We ran DD-PBE0 on HSE06 geometries on Au incorporated on the Ga sublattice in wurtzite gallium(III) nitride (P6₃mc) (charge 0, spin 1, about Cs symmetry, nucleus: Ga with 4 N at 1.93 to 1.96 Å, 3.12 Å from the atom with the most spin, mean of 2 alike) (remark: the ground state is unsure; rough, as it's sensitive to the k-mesh; the isotropic part lacks core polarization) and found that its ⁶⁹Ga isotropic hyperfine coupling is -7.27 MHz and its ⁶⁹Ga anisotropic hyperfine parameter b (A∥ = a + 2b) is 1.28 MHz.